{"formula": "cubic La₂Hf₃O₉", "sg": "I23, cubic", "case": "Sc at the Hf position (ScHf), substituted fraction x = 1/6", "xc": "DFT (r2SCAN)", "net spin magnetisation per cell [Bohr magnetons]": 1, "maximum local spin moment [Bohr magnetons]": 0.328}
{"formula": "rhombohedral RbK₂LaBr₆", "sg": "R3, rhombohedral", "case": "neutral La vacancy (VLa), 40-atom supercell, elemental reference states", "xc": "hybrid DFT (HSE06)", "remark": "doubtful: it includes the strain energy of another functional's geometry", "ΔE_f [eV]": 11.8}
{"formula": "monoclinic Sb₂SSeTe", "sg": "C2/m, monoclinic", "case": "two-dimensional (2D) nanosheet, 1 ML", "xc": "rVV10", "enthalpy of formation [eV per atom]": -0.2}
{"formula": "trigonal SrCaZn₂Sn₂", "sg": "P3m1, trigonal", "xc": "DFT (r2SCAN)", "remark": "doubtful: it relaxed to a cell whose proportions differ from the given one's by over 8%", "D(E) averaged from about 0.2 eV below to about 0.2 eV above E_F [states/eV per atom]": 0.175, "Voigt–Reuss–Hill shear modulus [GPa]": 34.60, "aggregate Young's modulus Y (VRH) [GPa]": 82.42, "C11 [GPa]": 122.3, "C12 [GPa]": 29.21, "C13 [GPa]": 21.56}
{"formula": "cubic AgBC₄N₄ (silver tetracyanoborate)", "sg": "P4̄3m, cubic", "case": "Al at the Ag position (AlAg), substituted fraction x = 1/4", "xc": "WC", "net spin magnetisation per cell [Bohr magnetons]": 2, "maximum local spin moment [Bohr magnetons]": 0.237}
{"formula": "monoclinic GeSbTe₃", "sg": "P2₁/m, monoclinic", "xc": "DFT-LDA", "D(E) averaged from about 0.4 eV below to about 0.4 eV above E_F [states/eV per atom]": 0.518}
{"formula": "trigonal Y₃AuAl₃Si₂", "sg": "P31m, trigonal", "case": "neutral Au vacancy (VAu), 54-atom supercell", "xc": "DFT (PBEsol)", "D(E) averaged from about 0.4 eV below to about 0.4 eV above E_F [states/eV per atom]": 0.430}
{"formula": "orthorhombic BeZnSeTe", "sg": "Pmm2, orthorhombic", "case": "neutral Te vacancy (VTe), 32-atom supercell, elemental reference states", "xc": "DFT (r2SCAN)", "ΔE_f [eV]": 2.9}
{"formula": "Mg5In4Al", "sg": "P4/mmm", "case": "(110) surface, 6.8 Å film", "xc": "PET-OMAD-S (machine-learned potential)", "γ_surf [J/m2]": 0.6}
{"formula": "Mg3N2", "sg": "Ia-3", "case": "Sr substituting for Mg, 1 in 24", "xc": "DFT (r2SCAN)", "substitutional energy [eV]": 1.8}
{"formula": "In₃Ga₃SSe₅", "case": "Pb at the Ga position (PbGa) (next to 1 In, 2 S and 1 Se) in a sheet, substituted fraction x = 1/9", "xc": "BEEF-vdW", "vacuum work function [eV]": 5.2}
{"formula": "orthorhombic Rh₅Al(100) surface", "sg": "Cmmm, orthorhombic", "case": "11.3-Å-thick slab", "xc": "BEEF-vdW", "vacuum work function [eV]": 5.1}
{"formula": "monoclinic Mg₂NiBr₆", "sg": "C2/m, monoclinic", "case": "S at the Br position (SBr) (next to 2 Mg and 1 Ni), substituted fraction x = 1/18", "xc": "DFT-LDA", "remark": "doubtful: it includes the strain energy of another functional's geometry", "substitutional energy [eV]": 1.9}
{"formula": "trigonal UPdGa", "sg": "P31m, trigonal", "case": "neutral U vacancy (VU), 27-atom supercell", "xc": "DFT-LDA", "D(E) averaged from about 0.4 eV below to about 0.4 eV above E_F [states/eV per atom]": 1.901, "spin polarisation near the Fermi level [%]": 59.73, "net spin magnetisation per cell [Bohr magnetons]": 15.56, "maximum local spin moment [Bohr magnetons]": 1.764}
{"formula": "trigonal TiTa₂V₃C₃", "sg": "P3m1, trigonal", "case": "W at the vanadium position (W(V)) (site 1 of 3), substituted fraction x = 1/12", "xc": "DFT (r2SCAN)", "substitutional energy [eV]": 0.4}
{"formula": "monoclinic In₃GaAl₄Sb₈", "sg": "Pm, monoclinic", "case": "neutral Sb vacancy (VSb) (site 3 of 8), 32-atom supercell, elemental reference states", "xc": "hybrid DFT (HSE06)", "remark": "doubtful: it includes the strain energy of another functional's geometry", "ΔE_f [eV]": 2.5}